Computed values

With MS2, we obtain for BaHfO2Cl2 (P4mm) a calculated direct band gap of 2.244 eV.

Calculations on MgCdAl4O8 (F-43m) with PBEsol yield a volume per atom of 10.1 Å³/atom.

Calculations on CdI2-type HfSe2 (+1.2% shear strain between [11-20] and [0001]) with PBE+D3(BJ) (remark: without LO-TO splitting) yield a maximum zone-center phonon frequency (no LO-TO splitting) of 220 cm-1.

Calculations on HfGeSi2O8 (Pmmm) (+1.2% uniaxial strain along [100]) with PBE yield a hole conductivity effective mass (directional harmonic mean) of 1.719 m_e, a strain energy per atom of 1.614 meV/atom and a uniaxial stress (+ tensile, − compressive) of 4.517 GPa.